Simulation summary

(Sr, Mo) co-doped monoclinic ZrO₂ (P21/c) with 6.25% Sr and 6.25% Mo on the cation sites, stress-free, one quasi-random Zr28Sr2Mo2O64 cell; DFT (LDA) (remark: not checked against measurements); short lattice constant of the pseudocubic cell 5.102 Å; middle pseudocubic lattice parameter 5.208 Å; longest pseudocubic lattice parameter 5.233 Å
surface reaction CCC(CH₃)CO* + O* ⟶ CCC(CH₂)CO* + OH* on the Ru(101̄5) slab; harmonic transition-state theory on optB88-vdW//rev-vdW-DF2 (remark: the same calculation in rev-vdW-DF2 missed its lab check on barriers); base-10 logarithm of the per-site forward rate constant in s⁻¹ at 200 °C and unit coverages -2.5; base-10 logarithm of the per-site forward rate constant in s⁻¹ at 300 °C and unit coverages 0.1; base-10 logarithm of the per-site forward rate constant in s⁻¹ at 400 °C and unit coverages 1.8; log10(k_rev/s⁻¹) at 300 °C, per site at unit coverages 3.8
zincite (zinc oxide), C substituting for O (C_O), charge +1, spin 3/2, about C3v symmetry, nucleus: Zn with 4 O at 1.97 Å, 3.24 Å from the atom with the most spin; DD-PBE0 on HSE06 geometries (remark: this charge is never the stable one); zinc-67 nuclear quadrupole coupling constant (NQCC) -0.69 MHz; spin density integrated over the atom's Voronoi cell -0.001 electrons
wurtzite indium nitride, B substituting for N (B_N); DFT-HSE06 (remark: this method missed its lab check); most positive stable charge state 2 e; minimum stable charge q_min 0.00 e
shorted TiC/BaTiO₃/TiC ferroelectric capacitor (tetragonal P4mm film, all layers (001)-oriented), 16 cation planes thick, ending in TiO2 below and BaO above, rock-salt TiC strained to fit the film, abrupt single-domain model, polarized away from the top interface; r2SCAN+rVV10 (remark: not checked against measurements; the electrode is strained by up to 8.2%; carriers spilled into the film in r2SCAN+rVV10, so barriers and fields reflect a pinned band edge, not the interface); ratio of the out-of-plane polarization in the middle of the film to that of the bulk 98 %
SiH₂F/Rh(211) adsorption system; r2SCAN+rVV10//rev-vdW-DF2 (remark: the same calculation in rev-vdW-DF2 missed its lab check; a bond is so stretched that an adsorbate may be little more than its pieces; some starts fell apart, so it may be short-lived; the slab's lower magnetic state isn't used); E_f [HF(g)/SiH₄(g)/H₂(g) reference] -3.40 eV
CH₃C/Ir(211) adsorption system; optB88-vdW//rev-vdW-DF2 (remark: the same calculation in rev-vdW-DF2 missed its lab check); formation energy referenced to gas-phase CH₄ and H₂ 0.78 eV
Sn_5 supported on hydroxylated α-Al₂O₃ (0001) with 15.3 bridging OH/nm², lowest form found, unreacted with the surface; DFT-PBEsol (remark: the same calculation in r2SCAN+rVV10 missed its lab check); island binding energy per atom with respect to well-separated adatoms (> 0 if bound) 1.62 eV; dissociation energy into adsorbed 3-atom and 2-atom clusters 3.05 eV
NH₃ binding to [Ru(NH₃)₃(H₂O)₃]³⁺ in water (giving [Ru(NH₃)₄(H₂O)₂]³⁺ + H₂O); r2SCAN-D4/SMD//B3LYP-D4 with no outer waters (remark: the same calculation in ωB97M-V/SMD missed its lab check; the method's mean absolute error on like measurements is 8.8 log units); log10 of the stability constant at 25 °C 10.4
an isolated pair of neutral Fe and Tc atoms, lowest electronic state found, relative to the separate atoms; scalar-relativistic MP2 (remark: not checked against measurements); pair interaction energy at an interatomic distance of 0.7 Å 530.0 eV; pair interaction energy at an interatomic distance of 0.8 Å 292.9 eV; pair interaction energy at an interatomic distance of 0.9 Å 167.0 eV; pair interaction energy at an interatomic distance of 1 Å 95.84 eV; pair interaction energy at an interatomic distance of 1.1 Å 53.60 eV
non-crystalline In–Ga–Zn oxide with [In]:[Ga]:[Zn] = 4:2:3, O atom (bonded to 3 In and 1 Zn; 3.29 Å from the defect) at an O vacancy (charge 0; the missing O was bonded to 3 In and 1 Zn; nearest metals Zn at 1.8 Å, In at 2.1 Å, In at 2.6 Å, In at 2.7 Å and Ga at 3.1 Å); HSE06 on r2SCAN geometries (remark: such values missed their lab check; a learned potential made the glass); ¹⁷O quadrupole coupling C_Q (eQV_zz/h) -2.61 MHz
gaseous ZnH(SiH3)⁻, doublet, anion of: hydrido(silyl)zinc; ωB97X-D3(BJ); Zn(center)–H(ligand) distance 1.624 Å; distance between the zinc and silicon atoms 2.436 Å; H-Zn-Si bond angle 132 degrees